{"compound": "wurtzite GaN alloyed with Mg at 2.08% of the metal sites and O at 2.08% of the non-metal sites", "system": "cell and ions relaxed to zero stress, one Ga47MgN47O SQS cell, single ferroelectric domain", "method": "DFT (PBEsol)", "remark": "not checked against measurements", "e33 [C/m2]": 0.77, "e31 [C/m2]": -0.44, "e15 [C/m2]": -0.30, "e31,eff of a substrate-clamped thin film [C/m2]": -0.63}
{"compound": "(001)-oriented rock-salt MgO/BeO superlattice", "system": "3 and 1 cation planes in turn, stress-free, space group Pmc21, pseudocubic axes a ≤ b", "method": "DFT (LDA)", "remark": "not checked against measurements; functionals give different space groups", "a [angstrom]": 4.201, "b-axis lattice constant [angstrom]": 4.206, "unit cell parameter c [angstrom]": 3.918, "Vf.u. [Å^3]": 17.31}
{"compound": "the reaction MoO2(C2H4)Cl* → MoO2Cl* + C2H4* on Mo(110)", "method": "r2SCAN+rVV10//rev-vdW-DF2", "remark": "the same calculation in rev-vdW-DF2 missed its lab check", "activation energy (Ea) relative to the adsorbed reactant state [eV]": 0.98}
{"compound": "perovskite-structured CaHfO3", "system": "single-domain (111) film, 0% epitaxial strain, P21/c phase, pseudocubic setting a ≤ b ≤ c, T = 0 K, fixed strain", "method": "r2SCAN+rVV10 with PBEsol's Born charges and ε∞", "remark": "not checked against measurements", "large-signal out-of-plane permittivity over ±1 MV/cm": 28.4, "out-of-plane ΔP at 1 MV/cm [μC/cm2]": 2.43, "energy stored per unit volume at a through-thickness field of 1 MV/cm [J/cm³]": 1.20}
{"compound": "interstitial H in amorphous In-Ga-Zn oxide (In:Ga:Zn = 2:1:1)", "system": "mean over samples, Fermi level at the conduction band minimum, against ½H2", "method": "HISS", "remark": "a learned potential made the glass; not checked against measurements", "min. E_f over sites (charge state +1) [eV]": -0.95, "energy of formation at the most favourable site (charge -1, only the hydride included at -1) [eV]": 0.39}
{"compound": "Ru in the fcc-Cu Σ9(111)/(-1-15)[1-10] asymmetric tilt GB", "system": "1 solute atom per 1.00 nm²", "method": "DFT (r2SCAN)", "remark": "only its sign was checked against measurements", "change in Griffith work of interfacial separation per solute atom (Rice-Wang, negative if embrittling), solute kept at the site where cleavage finds it [eV]": 0.47, "change in work of separation per unit area (solute left in its as-cleaved position) [J m⁻²]": 0.08}
{"compound": "bimolecular oxidative-addition reaction between Ru(CO)3(g) and SiH2Cl2(g) producing Ru(SiH2Cl)Cl(CO)3(g)", "method": "collision theory for hard spheres 5 Å across", "remark": "not checked against measurements; no saddle was found, and the real rate may be far lower; one step's saddle wasn't found in DFT; may be far slower at low pressure", "log10 of the upper-bound bimolecular rate constant in cm³/(molecule·s) at 100 °C (high-pressure limit)": -9.6, "log10 of the upper-bound bimolecular rate constant in cm³/(molecule·s) at 200 °C (high-pressure limit)": -9.5, "log10 of the upper-bound bimolecular rate constant in cm³/(molecule·s) at 300 °C (high-pressure limit)": -9.5, "log10 of the upper-bound bimolecular rate constant in cm³/(molecule·s) at 400 °C (high-pressure limit)": -9.4}
{"compound": "bare TiN(100)", "system": "Xe atom (bonded to Ti of the surface) of reacted XeF2 (split into Xe (on Ti) and 2 × F (on Ti)), coverage 0.86 per nm²", "method": "r2SCAN ΔSCF on r2SCAN+rVV10 geometries", "remark": "its lab check passed, but had no case like this; other products may be lower; the hole is probably overscreened in this small cell", "BE(Xe 3d5/2) relative to the Fermi edge with single-line experimental calibration [eV]": 671.41}
{"compound": "NaGe6As6", "space_group": "C2/m", "system": "r²SCAN geometry, b < c < a setting", "method": "PBEsol + Boltzmann transport with a constant mean free path", "remark": "the same calculation in r2SCAN missed its lab check; so anisotropic that a polycrystal's value can lie far from the mean", "single-band carrier concentration at 295 K from the absolute value of the mean RH [×10²² cm⁻³]": 0.611, "ratio of Hall mobility to mean free path (in nm) at 295 K [cm²/Vs]": 2.83}
{"compound": "CHCHCHCCHCO/Ir(111) adsorption system", "method": "rev-vdW-DF2", "q_ads (Bader) [e]": -0.86, "work function shift on adsorption at 1 adsorbate per 1.03 nm² [eV]": -0.75, "wavenumber of the stiffest harmonic adsorbate mode [cm^-1]": 3022}
{"compound": "amorphous In-Ga-Zn oxide (In:Ga:Zn = 1:4:1)", "system": "Ga atom (neighbours O at 1.82, 1.83 and 1.93 Å; nearest metal Ga at 2.89 Å; 1.74 Å from the defect) with the most spin in its sphere at an O vacancy (charge +1; the missing O was bonded to 3 Ga; nearest metals Ga at 1.7 Å, Ga at 1.9 Å, Ga at 2.6 Å, Zn at 3.4 Å and Ga at 3.4 Å)", "method": "HSE06 on r2SCAN geometries", "remark": "not checked against measurements; a learned potential made the glass; this method's Ga and In couplings were 30 to 70% too small in two measured radicals; the isotropic part lacks core polarization; this form is never the stable one in HSE06", "isotropic hyperfine parameter for ⁶⁹Ga [MHz]": 1379, "smallest-magnitude principal value of the ⁶⁹Ga hyperfine tensor [MHz]": 1312, "principal ⁶⁹Ga hyperfine coupling constant of intermediate magnitude [MHz]": 1316, "largest-magnitude ⁶⁹Ga A-tensor principal component [MHz]": 1509}
{"compound": "gaseous Co(MeCp)", "system": "name: (methylcyclopentadienyl)cobalt", "method": "B2GP-PLYP-D3(BJ)//ωB97X-D3(BJ)", "vertical IP [eV]": 6.88}
{"compound": "hydroxylated ZrO2(-111) in the monoclinic phase, with 4.5 bridging OH/nm²", "system": "reaction O-[C3H9Si]* + MoCl5 → O-MoCl4* + [C3H9Si]Cl at a full inhibitor layer of (dimethylamino)trimethylsilane (bound by SiMe3(NMe2) + H* → SiC3H9* + C2H7N; 3.0 per nm²), less one molecule per cell,, 1.33 nm² periodic slab model", "method": "r2SCAN+rVV10", "remark": "an unconfirmed saddle; other bonds change too", "Bader charge of the reacting O atom at the transition state [e]": -1.02, "Bader charge of the reacting Si atom at the transition state [e]": 2.93, "Bader charge of the reacting Mo atom at the transition state [e]": 2.22, "Bader charge of the reacting Cl atom at the transition state [e]": -0.62}
{"compound": "B4 ZnO", "system": "vanadium substitutional on Zn, charge +2, spin 1/2, about Cs symmetry, nucleus: V with 4 O at 1.80 to 1.82 Å, part of the defect and with the most spin", "method": "DD-PBE0 on HSE06 geometries", "remark": "transition-metal guests' couplings missed their lab check; the orbital term is left out, and may be large", "vanadium-51 axial hyperfine parameter b (with A∥ = a + 2b) [MHz]": -107}
{"compound": "amorphous SiO2 with 4.1 OH/nm²", "system": "reaction [C2H3O2]* + Mo(CO)6 → [C2H3O2]Mo(CO)5* + CO at a full inhibitor layer of acetic acid (bound by AcOH + OH* → C2H3O2* + H2O; 3.4 per nm²), less one molecule per cell,, supercell area 1.45 nm², p_gas = 10 Pa", "method": "transition-state theory on ωB97M-V//r2SCAN+rVV10", "remark": "not checked against measurements; one patch of a glass that a learned potential made; the slab has a lower form; with estimated vibrations", "common logarithm of the forward reaction rate coefficient (per second, from the adsorbed state) at 250 °C": -0.4}
{"compound": "the gas-phase ion-pair formation e⁻ + TeI → Te⁺ + I⁻ + e⁻", "method": "B2GP-PLYP-D3(BJ)//ωB97X-D3(BJ)", "remark": "not checked against measurements", "thermochemical threshold at 0 K [eV]": 7.76}
{"compound": "an isolated pair of neutral He and Si atoms", "system": "lowest electronic state found, relative to the separate atoms", "method": "scalar-relativistic LDA", "remark": "not checked against measurements", "energy relative to the separated atoms at R = 0.05 Å [eV]": 5836.2, "energy relative to the separated atoms at R = 0.07 Å [eV]": 3751.5, "energy relative to the separated atoms at R = 0.1 Å [eV]": 2257.2, "energy relative to the separated atoms at R = 0.125 Å [eV]": 1594.9, "energy relative to the separated atoms at R = 0.15 Å [eV]": 1177.4, "energy relative to the separated atoms at R = 0.2 Å [eV]": 705.1}
{"compound": "bare Rh(111)", "system": "ordered monolayer of the phosphonic acid C12H27O3P (R-PO(OH)2 → RPO3H* + ½ H2, R = dodecyl), 4.6 molecules per nm², 2 per cell", "method": "rev-vdW-DF2", "remark": "this kind of calculation missed its lab check; such tilts were far too large", "average tail tilt angle from the surface normal [degrees]": 33.5}
{"compound": "amorphous InGaZnO4 with an O vacancy", "system": "structure 7, 168 atoms per cell", "method": "HISS", "remark": "a learned potential made the glass; not checked against measurements; corrected for the glass's own relaxation", "long-range Em from the lowest-energy site in the +2 charge state [eV]": 1.75}
{"compound": "Br-covered Si(111)", "system": "reaction H2(g) + Br* → H* + HBr(g) (exchange with a surface group; the two bonds swap partners) at a surface Si atom, 1.15 nm² cell", "method": "transition-state theory on HSE06-D3(BJ)//r2SCAN+rVV10 with a CCSD(T) cluster correction", "remark": "not checked against measurements; a higher saddle may lie on the way", "log rate (base 10, s⁻¹ per free site) with the gas at 1 Torr as the initial state, at 400 °C": -15.0, "log rate (base 10, s⁻¹ per free site) with the gas at 1 Torr as the initial state, at 600 °C": -10.6, "log rate (base 10, s⁻¹ per free site) with the gas at 1 Torr as the initial state, at 800 °C": -7.9, "log rate (base 10, s⁻¹ per free site) with the gas at 1 Torr as the initial state, at 1000 °C": -6.0}
{"compound": "interstitial P in the Ru(0001) subsurface", "system": "1.7 × 10¹⁴ P atoms/cm², most stable position in the 2.15–4.3 Å depth range", "method": "r2SCAN+rVV10 on rescaled rev-vdW-DF2 geometries", "remark": "the same calculation in rev-vdW-DF2 missed its lab check on pure metals", "phosphorus absorption energy (gas reference: PH3 minus 3/2 H2, negative for exothermic uptake) [eV]": 3.55, "energy with respect to surface-adsorbed P [eV]": 5.82}
{"compound": "the reaction Al(acac)I2* → AlI2* + acac* on Al/Co-terminated CoAl(110)", "system": "acac: acetylacetonate", "method": "harmonic transition-state theory on optB88-vdW//rev-vdW-DF2", "remark": "the same calculation in rev-vdW-DF2 missed its lab check on barriers; a bond is so stretched that an adsorbate may be little more than its pieces; the program warned about an electronic state; the barrier may be far too high, as the path may not begin at the reactant's lowest pose", "lg(k_rev/s⁻¹) at 300 °C, site-normalised, unit coverages": 8.2}
{"compound": "amorphous HfO2 with 6.7 OH per nm²", "system": "reaction O-H* + GeH4 → O-GeH3* + H2, 1.19 nm² cell, gas at 10 Pa", "method": "transition-state theory on rev-vdW-DF2//r2SCAN+rVV10", "remark": "this method missed its lab check on sticking probabilities; one patch of a glass that a learned potential made", "log10 of the net rate per site in s⁻¹ at 150 °C, ignoring competing reactions": -14.2, "log10 of the net rate per site in s⁻¹ at 250 °C, ignoring competing reactions": -11.4, "log10 of the net rate per site in s⁻¹ at 350 °C, ignoring competing reactions": -9.4, "log10 of the net rate per site in s⁻¹ at 450 °C, ignoring competing reactions": -8.0}
{"compound": "gas-phase dissociative electron attachment e⁻ + Nb(NtBu)H2 → NbH2⁻ + NtBu", "method": "PBE0-D3(BJ)//ωB97X-D3(BJ)", "remark": "not checked against measurements", "thermochemical threshold at 0 K [eV]": 4.44}
{"compound": "free pair of neutral magnesium and bismuth atoms", "system": "lowest electronic state found, relative to the separated-atom limit", "method": "scalar-relativistic LDA", "remark": "not checked against measurements", "energy relative to the separated atoms at R = 0.6 Å [eV]": 844.5, "energy relative to the separated atoms at R = 0.7 Å [eV]": 509.7, "energy relative to the separated atoms at R = 0.8 Å [eV]": 320.8, "energy relative to the separated atoms at R = 0.9 Å [eV]": 202.8}
{"compound": "Al(N(CH3)2)I2 adsorbate on Al3Sc(111) with mixed Al/Sc termination", "method": "rev-vdW-DF2", "intra-adsorbate Al–I bond length [angstrom]": 2.75}
{"compound": "Sn_Ti defect 4.0 Å beneath the Al-terminated (110) surface of Al3Ti", "system": "Sn displaced from the lattice site after relaxation", "method": "r2SCAN+rVV10 on rescaled rev-vdW-DF2 geometries", "remark": "the same calculation in rev-vdW-DF2 missed its lab check on pure metals", "substitutional defect formation energy with chemical potentials from solid α-Sn and solid Ti [eV]": 2.64}
{"compound": "rutile phase of TiO2", "system": "(110)-oriented film at 25% of the full misfit strain on IrO2, P42/mnm symmetry, axes of the ideal rutile cell, a ≤ b", "method": "r2SCAN+rVV10", "remark": "not checked against measurements; its symmetry isn't settled; one mode may be slightly unstable", "a [angstrom]": 4.556, "b-axis lattice constant [angstrom]": 4.556, "unit cell parameter c [angstrom]": 3.003, "Vf.u. [Å^3]": 31.17}
{"compound": "Al", "space_group": "Fm-3m", "system": "cleavage through a sheet of Sc on Al sites in the (111) plane, 3.63 Sc per nm² or 1 per 4 primitive cells of the plane, neutral cell, cut between atomic planes 2.30 Å apart", "method": "DFT (r2SCAN)", "remark": "not checked against measurements", "ideal work of separation to form two relaxed surfaces [J m⁻²]": 1.926}
{"compound": "Si-doped GaN (P63mc, 6.25% of Ga sites substituted, 2.7×10²¹ cm⁻³)", "system": "regularly spaced neutral dopants, constrained to the pristine r2SCAN cell, no SO coupling", "method": "HSE06 on r2SCAN geometries", "remark": "this method missed its lab check", "conductivity effective mass along c (pristine host, rigid-band model, same electron density) [m₀]": 0.567, "free-carrier optical mass for light polarized perpendicular to c (rigid-band host, equal electron concentration) [m₀]": 0.639}
{"compound": "gas-phase dissociative attachment (e + SnF4(NH3) → NH3 + SnF4⁻)", "method": "r2SCAN-D4//ωB97X-D3(BJ)", "remark": "not checked against measurements", "thermochemical threshold at 0 K [eV]": -1.32}
{"compound": "gaseous B(SiH3)Cl2", "system": "name: dichloro(silyl)borane", "method": "binary-encounter-Bethe (BEB) theory on Hartree-Fock orbitals with an ωB97M-V threshold", "remark": "not checked against measurements", "total ionisation cross section σ_ion for 12 eV electrons [Å²]": 0.197, "total ionisation cross section σ_ion for 15 eV electrons [Å²]": 1.33, "total ionisation cross section σ_ion for 20 eV electrons [Å²]": 4.32, "total ionisation cross section σ_ion for 30 eV electrons [Å²]": 8.43, "total ionisation cross section σ_ion for 50 eV electrons [Å²]": 11.5, "total ionisation cross section σ_ion for 70 eV electrons [Å²]": 11.9}